At the PBE+D3(BJ) level, a sheet of 2H-WSSe (space group P63mc) (3 layers) (remark: doubtful) shows an ionization potential of 3.67 eV.